DFT results

ThNi5 (P6/mmm) by DFT (r2SCAN) -> computed band-gap energy 0.00 eV [lab value: band gap = 0 eV (Haucke compound, a metal, no gap)]